[r²SCAN] Ca3PdAl3Ge2 (P-62m): orbital-resolved DOS at E_F for Ca 3d (eV⁻¹ per Ca atom) = 0.27, orbital-resolved DOS at E_F for Pd 4d (eV⁻¹ per Pd atom) = 0.077, orbital-resolved DOS at E_F for Al 3p (eV⁻¹ per Al atom) = 0.33, orbital-resolved DOS at E_F for Ge 4s (eV⁻¹ per Ge atom) = 0.010, orbital-resolved DOS at E_F for Ge 4p (eV⁻¹ per Ge atom) = 0.34
[r²SCAN] Er5NiPb3 (P63/mcm): mean atomic volume = 25.9 Å³ per atom
[r2SCAN+rVV10] monoclinic C14H14N2Na2O5 (Pc): Pugh ratio (K/G) = 1.95, P-wave velocity V_P = 4.27 km s⁻¹, shear-wave speed c_s = 2.36 km s⁻¹, average sound velocity = 2.63 km s⁻¹, characteristic Debye temperature Θ = 376 K, κ_L,min = 1.2 W m-1 K-1
[r²SCAN] monoclinic ZnIr2La2 (C2/c): density of states at the Fermi level = 0.38 per eV per atom
[HSE06] tetragonal ULiCl4 (I4_1/a): largest absolute integrated magnetization in any U atomic sphere = 2.75 μ_B
[r²SCAN] monoclinic Mg3Si2 (C2/c): ⟨q_Bader⟩(Mg) = 1.55 e, ⟨q_Bader⟩(Si) = -2.33 e
[r2SCAN+U] BaCu2CdF8 (I422): Cu NQCC (absolute value) = 81.3 MHz, highest-frequency Cu NQR line = 40.7 MHz, zz component of the Cd electric-field-gradient tensor in its principal axis system = 1.19 ×10²¹ V/m², η_Q(Cd) = 0.00, zz component of the F electric-field-gradient tensor in its principal axis system = 9.27 ×10²¹ V/m², η_Q(F) = 0.45
[r²SCAN] triclinic CsReH5P3O12 (P-1): mean atomic volume = 12.7 Å³ per atom